DFT results

[RPBE] monoclinic WTeS (space group C2/m), two-dimensional structure, 2-layer slab: ionisation energy = 4.4 eV
[PET-MAD-S 1.6+D3(BJ) (machine-learned potential)] Hf3ZrS5Se3 (space group Pm): enthalpy of formation = -1.8 eV atom⁻¹
[PBE+D3(BJ)] rhombohedral MnBi2Te4 (space group R-3m), two-dimensional structure, thickness 1 layer: E_vac − E_CBM = 4.1 eV
[PBE] In2AlAs3 (space group P3m1), neutral Al vacancy (site 1 of 2), 48-atom cell, from the pure elements: energy of formation = 3.6 eV
[AM05] Li2ClF (space group P4/mmm), (110) surface, 11.8 Å film: E_vac − E_CBM = 0.5 eV
[HSE06@PBE] zinc-blende InP(110), 10.4 Å slab: calculated energy gap = 1.6 eV [experimental value: bulk InP (cubic (-43m), F-43m): band gap = 1.35 eV]
[r²SCAN] rhombohedral Si3C(11-20) (space group R3m), 6.6 Å slab: work function φ = 4.9 eV
[MACE-MPA-0 (machine-learned potential)] trigonal SnSi3 (space group P3m1): G_VRH = 31.96 GPa, isotropic Young's modulus in the Voigt–Reuss–Hill (VRH) scheme = 83.18 GPa, second-order elastic constant C11 = 110.8 GPa, second-order elastic constant C12 = 51.48 GPa, second-order elastic constant C13 = 39.20 GPa, second-order elastic constant C33 = 149.1 GPa